DFT results

1. TiN(111) with 1 ML NH on the next N sites and adsorbed NH2, coverage 1.08 per nm², intact: r2SCAN+rVV10 (remark: an idealized termination; at best metastable, as a reacted form is lower in r2SCAN+rVV10; a bond of the surface opens) E_def,surf 2.86 eV, E(adsorbate in adsorbed geometry) − E(relaxed free adsorbate) 0.03 eV, ΔE_int of the deformed adsorbate and slab -4.63 eV, nonlocal vdW term of the adsorption energy 0.00 eV, zero-point vibrational energy difference upon adsorption 0.12 eV, highest harmonic ν̃ of the adsorbate 3617 cm-1